Calculations on zinc selenide (110) [F-43m]/germanium(110) [Fd-3m] with HSE06 (remark: this method missed its lab check) yield a barrier height for electrons going from Ge to ZnSe of 0.09 eV. Measurements on the interface of Ge with ZnSe find a conduction band offset of 0.51 eV (in size, average value, amorphous and crystalline Ge, photoemission).

Calculations on F as an interstitial at the interface of Si0.5Ge0.5 on Ge(001) (1.55×10¹⁴ per cm²) with r²SCAN (remark: the alloy is an ordered stand-in) yield an energy change on moving the impurity from bulk germanium to the interface of -0.26 eV, an energy of segregation to the interface from within Si0.5Ge0.5 of -0.11 eV and a solute partitioning energy from germanium into Si0.5Ge0.5 of -0.15 eV.

With r2SCAN+rVV10, we obtain for the ZrRh3(100) [Pm-3m]/neodymium metaborate (10-1) [C2/c] interface a shortest nearest-neighbor distance across the interface of 2.22 angstrom and an interface dipole of 0.90 eV.

Calculations on thallium tetrafluoroaluminate (001) [P4/mmm]/carbon(100) [Fd-3m] with r2SCAN+rVV10 with HSE06 band edges yield a barrier height for holes going from TlAlF4 to C of -0.67 eV and a barrier height for electrons going from C to TlAlF4 of -0.71 eV.

Calculations on the silicon nitride (11-20) [P63/m]/germanium dioxide (100) [P42/mnm] interface with r2SCAN+rVV10 yield an interfacial work of separation of 1.86 J m⁻², a shortest nearest-neighbor distance across the interface of 1.61 angstrom and an interface dipole of 0.73 eV.

Calculations on the AlAs0.0625Sb0.9375–Al0.3125Ga0.6875Sb heterointerface, pseudomorphic on GaSb(001) with HSE06 + SOC yield a barrier height for electrons going from AlAs0.0625Sb0.9375 to Al0.3125Ga0.6875Sb of -0.168 eV, a barrier height for holes going from AlAs0.0625Sb0.9375 to Al0.3125Ga0.6875Sb of -0.350 eV, a computed Eg(AlAs0.0625Sb0.9375) of 1.502 eV and a computed Eg(Al0.3125Ga0.6875Sb) of 0.984 eV.

With r2SCAN+rVV10, we obtain for Mo(110) on Li3PO4(110) (lithiophosphate structure) (remark: this method failed a lab check: a work of adhesion's change between two substrates) an interfacial work of separation of 0.58 J m⁻², a metal–substrate work of adhesion Wa (not exceeding 2σ_metal) of 0.58 J m⁻² and a θc of 146 °.

Calculations on R3m NiS(11-20) on P21 Te2O5(001) with r2SCAN+rVV10 (remark: this method failed a lab check: work of separation) yield an interfacial work of separation of 0.77 J m⁻².